H4 Mg1 Mn1 O4, two-dimensional structure by SevenNet-l3i5 (machine-learned potential) (remark: not the ground state; doubtful: the cell and its end members may not have kept one structure) → mixing energy relative to isostructural H2MgO2 and H2MnO2 sheets 1.048 meV per atom